formula & space group & system & functional & remark & E$_{form}$ [eV] \\
\hline
VTa$_2$C$_3$ & P$\bar{3}$m1 & neutral $\mathrm{H_{i}}$, pure-element reservoirs, 24-atom supercell & GGA-PBE & - & 1.1 \\
Al$_6$ThLu & P$\bar{6}$m2 & neutral $\mathrm{N_{i}}$, pure-element reservoirs, 24-atom supercell & GGA-PBEsol & - & -1.0 \\
SnGe$_4$Si$_7$ & P1 & neutral $\mathrm{V_{Si}}$ (site 6 of 7), pure-element reservoirs, 24-atom supercell & DFT-LDA & doubtful: it includes the strain energy of another functional's geometry & 1.8 \\
ZnHfO$_3$ & R32 & neutral $\mathrm{O_{i}}$, pure-element reservoirs, 40-atom supercell & DFT-LDA & doubtful: it includes the strain energy of another functional's geometry & 0.3 \\
GaTe & - & neutral $\mathrm{V_{Ga}}$ in a sheet, Te-rich case, periodic cell with 36 atoms & PBE+D3 & doubtful: it includes the strain energy of another functional's geometry & 1.5 \\
B2 IrAl & Pm-3m & neutral Ir-on-Al antisite, 32-atom cell, Al-rich & GGA-PBE & doubtful: it includes the strain energy of another functional's geometry & 5.7 \\
Se & P3$_1$21 & neutral $\mathrm{V_{Se}}$, pure-element reservoirs, 27-atom supercell & PBE+D3(BJ) & - & 1.3 \\
Nb$_3$CN$_2$ & P$\bar{6}$m2 & neutral $\mathrm{V_{N}}$, pure-element reservoirs, 24-atom supercell & PET-OMAD-S (machine-learned potential) & - & 3.7 \\